Computed values

| formula | symmetry | system | functional | remark | atomic spin population (Voronoi partitioning) [electrons] |
|---|---|---|---|---|---|
| polar orthorhombic hafnium(IV) oxide | Pca21 | hydrogen-aluminum pair (H_i–Al_Hf), charge -1, spin 1/2, about C1 symmetry, nucleus: Hf with 7 O at 2.05 to 2.44 Å, with the most spin | r2SCAN on HSE06 geometries | this charge is never the stable one; the electron may be partly the host's own | 0.274 |
| 3C-carborundum | F-43m | chromium-on-silicon substitution (Cr_Si), 3C polytype, charge +1, spin 1/2, about D2d symmetry, nucleus: Cr with 4 C at 1.89 to 1.90 Å, part of the defect and with the most spin | DD-PBE0 on HSE06 geometries | - | 1.181 |